DFT results

At the MACE-MPA-0 (machine-learned potential) level, the (001) surface of Ni2Cu2Al3 (space group C2/m) (17.6 Å film) shows a surface energy σ of 1.77 J m-2.